When a monoclinic W<sub>3</sub>GeSi<sub>5</sub>(010) slab in Cm, No. 8 (film thickness 4.6 Å) is calculated with DFT (PBEsol), the electronic density of states near the Fermi level (within about 0.2 eV) is 0.473 states/eV per atom.

When rhombohedral Ti<sub>2</sub>CN in R-3m, No. 166 is calculated with WC, the electronic density of states near the Fermi level (within about 0.2 eV) is 0.334 states/eV per atom and the average electron speed at the Fermi level is 5.981 10⁵ m/s.

When orthorhombic Hf<sub>2</sub>Ti<sub>2</sub>CN in Cmmm, No. 65 is calculated with rev-vdW-DF2, the electronic density of states near the Fermi level (within about 0.2 eV) is 0.530 states/eV per atom.

We ran r2SCAN meta-GGA on a (110)-oriented slab of CoFe (ca. 10 Å thick) and found that its electronic density of states near the Fermi level (within about 0.2 eV) is 0.410 states/eV per atom, its spin polarization near the Fermi level is -33.99 % and its max. atomic spin moment m<sub>s</sub> is 3.103 μB.

When a (100)-oriented slab of TaWMo (slab thickness of about 8 Å, indexed in the ordered cell, Mo atoms nearest the surface replaced with Re) is calculated with r2SCAN meta-GGA, the electronic density of states near the Fermi level (within about 0.2 eV) is 0.952 states/eV per atom.

When a tetragonal LaRu<sub>2</sub>P<sub>2</sub>(101) slab in I4/mmm, No. 139 (film thickness 11.4 Å) is calculated with r2SCAN meta-GGA, the electronic density of states near the Fermi level (within about 0.2 eV) is 0.636 states/eV per atom.

When tetragonal CoRuGeSi in P4mm, No. 99 is calculated with DFT (PBEsol), the electronic density of states near the Fermi level (within about 0.2 eV) is 0.714 states/eV per atom and the average electron speed at the Fermi level is 2.398 10⁵ m/s.

We ran DFT (PBEsol) on an orthorhombic Ni<sub>2</sub>InSb(010) slab in Pmn2<sub>1</sub>, No. 31 (film thickness 18.3 Å) and found that its electronic density of states near the Fermi level (within about 0.2 eV) is 0.530 states/eV per atom.

We ran DFT (PBEsol) on an orthorhombic AgInCuSn(100) slab in Pmn2<sub>1</sub>, No. 31 (film thickness 6.2 Å) (remark: doubtful) and found that its electronic density of states near the Fermi level (within about 0.2 eV) is 0.444 states/eV per atom.

We ran r2SCAN meta-GGA on a B19 WIr(001) slab (film thickness 4.9 Å) and found that its electronic density of states near the Fermi level (within about 0.2 eV) is 0.917 states/eV per atom.

We ran DFT (PBE) on a (110)-oriented slab of cadmium selenide (CdSe) (ca. 8 Å thick) and found that its electronic density of states near the Fermi level (within about 0.2 eV) is 0.070 states/eV per atom.

When a tetragonal ZrCd<sub>2</sub>(110) slab in I4/mmm, No. 139 (film thickness 8.8 Å) is calculated with DFT (PBEsol), the electronic density of states near the Fermi level (within about 0.2 eV) is 0.865 states/eV per atom.

When a rhombohedral TiHfCN(11-20) slab in R3m, No. 160 (film thickness 4.7 Å) is calculated with DFT (PBEsol), the electronic density of states near the Fermi level (within about 0.2 eV) is 0.339 states/eV per atom.

We ran PW91 on a trigonal InScNBi(11-20) slab in P3m1, No. 156 (film thickness 3.6 Å) (remark: doubtful: the cells may differ in a second way, such as a distortion that only some of them made, so their differences needn't come from the stated change) and found that its electronic density of states near the Fermi level (within about 0.2 eV) is 0.549 states/eV per atom.

When the (010) surface of CoNiSi2 in Pmc21 (17.3 Å film) is calculated with DFT (PBEsol), the electronic density of states near the Fermi level (within about 0.2 eV) is 0.417 states/eV per atom.

We ran rSCAN on orthorhombic Si<sub>2</sub>CGe in Pmn2<sub>1</sub>, No. 31 and found that its electronic density of states near the Fermi level (within about 0.2 eV) is 0.112 states/eV per atom.

When a rhombohedral TaAl(11-20) slab in R-3m, No. 166 (film thickness 8.8 Å) is calculated with r2SCAN meta-GGA, the electronic density of states near the Fermi level (within about 0.2 eV) is 0.637 states/eV per atom.

When a B2 MgAu(110) slab in Pm-3m, No. 221 (film thickness 6.9 Å) is calculated with DFT-LDA, the electronic density of states near the Fermi level (within about 0.2 eV) is 0.357 states/eV per atom.

When a face-centered cubic aluminum(111) slab (film thickness 6.9 Å) is calculated with DFT-LDA (remark: doubtful), the electronic density of states near the Fermi level (within about 0.2 eV) is 0.353 states/eV per atom.

When tetragonal CoNi<sub>2</sub>Si<sub>6</sub> in I4/mmm, No. 139 is calculated with r2SCAN meta-GGA, the electronic density of states near the Fermi level (within about 0.2 eV) is 0.139 states/eV per atom.

We ran DFT (PBE) on the (110) surface of RuFe2Ni in P4/mmm (6.3 Å film) and found that its electronic density of states near the Fermi level (within about 0.2 eV) is 1.560 states/eV per atom, its spin polarization near the Fermi level is -12.34 % and its max. atomic spin moment m<sub>s</sub> is 2.763 μB.

We ran DFT-LDA on a ThCr2Si2-type BaCo<sub>2</sub>As<sub>2</sub>(101) slab in I4/mmm, No. 139 (film thickness 7.6 Å) and found that its electronic density of states near the Fermi level (within about 0.2 eV) is 0.578 states/eV per atom and its max. atomic spin moment m<sub>s</sub> is 0.001 μB.

We ran r2SCAN+D3(BJ)-ATM on rhombohedral ordered CdS<sub>0.75</sub>Te<sub>0.25</sub> in R-3m, No. 166 and found that its electronic density of states near the Fermi level (within about 0.2 eV) is 0.129 states/eV per atom.

When a monoclinic IrPtSi<sub>2</sub>(010) slab in P2<sub>1</sub>/m, No. 11 (film thickness 5.3 Å) is calculated with DFT (PBEsol), the electronic density of states near the Fermi level (within about 0.2 eV) is 0.434 states/eV per atom.